Calculated properties

| Compound | Symmetry | Theory | High-frequency dielectric constant ε∞ (r2SCAN) |
|---|---|---|---|
| Hg3Ga4Se9 | C2, monoclinic | r²SCAN | 8.03 |
| ThZrCl8 | I-4 | r²SCAN | 4.05 |
| Bi2O2S | Pnnm, orthorhombic | r²SCAN | 9.52 |
| Na4HgAs2 | R-3m, rhombohedral | r²SCAN | 5.84 |
| Rb2CuRhCl6 | Fm-3m | r²SCAN | 8.09 |
| Yb3Hf2O7 | Cmc2_1, orthorhombic | r²SCAN | 7.15 |
| Na2PbP4O12 | I4/mcm | r²SCAN | 2.70 |
| RbMg(CO3)F | P-62m, hexagonal | r²SCAN | 2.34 |
| KSc2InSe4 | P2/m, monoclinic | r²SCAN | 8.41 |
| NaPb2IO6 | Fm-3m, cubic | r²SCAN | 4.77 |
| matteuccite (NaHSO4·H2O) | - | r²SCAN | 2.14 |
| AlAsO3 | R-3, rhombohedral | r²SCAN | 3.32 |
| CsTlTe2 | I4/mcm, tetragonal | r²SCAN | 7.00 |
| orthorhombic antiperovskite Ca3PN | - | r²SCAN | 6.69 |
| elpasolite Cs2NaYBr6 | Fm-3m, cubic | r²SCAN | 2.97 |
| CsBiS2 | R-3m, rhombohedral | r²SCAN | 7.01 |
| SrGeTeO6 | P312, trigonal | r²SCAN | 3.22 |
| ZnSc2S4 thiospinel | - | r²SCAN | 6.91 |
| Li2MoO4 | I-42d, tetragonal | r²SCAN | 2.88 |
| SrMgSi | Pnma | r²SCAN | 15.90 |
| SrMg4S5 | R-3m, rhombohedral | r²SCAN | 4.89 |
| AgBSe2 | I-42d | r²SCAN | 8.08 |
| Na2Te | Fm-3m | r²SCAN | 3.89 |
| wolframite-type GaTaO4 | - | r²SCAN | 4.59 |